First-principles data

Formula; Space group; Case; Theory; Valence band maximum below the vacuum level [eV]
ordered GeTe0.5Se0.5; Pmc21; (010) slab, GeTe-terminated, with GeSe beneath, from the bulk band edges; hybrid DFT (HSE06); 4.72